According to r2SCAN+rVV10, the band of the antisymmetric C-H stretch of CH2 bonded to C and N (mixed with the antisymmetric C-H stretch of CH3 bonded to N; one mode per cell) at the reacting site after the step (O)2Hf(NEtMe)2* + H2O → (O)2Hf(NEtMe)(OH)* + HNEtMe (earlier: Hf(NEtMe)4 binds at O-H and loses NEtMe as HNEtMe, then the grafted group loses NEtMe as HNEtMe to another O-H) on amorphous SiO2 with 4.1 OH per nm² (1.5 nm² cell) (remark: one small patch, and a learned potential made the glass; the product may have lower forms) has a mean length of the stretching bonds of 1.099 Å, a Cartesian force constant between the bond's two atoms (along the bond) of 28.2 eV/Å² and a share of the named motion in the band of 53 %.